Q: What does evGW0@r2SCAN give for SnAg3NaSe4 (P-43m)?
A: The theoretical E_g (direct) is 1.463 eV.